According to SG4, monoclinic Pb3CdSSe3 (space group Cm, #8) has a volume of 26.0 Å³/atom.
At the EAM (force field) level, orthorhombic NiCuAl2 (space group Imm2, #44) ((001) in-plane biaxial strain of +3%) (remark: doubtful: it relaxed to a cell whose proportions differ from the given one's by over 8%) shows a volume of 14.4 Å³/atom.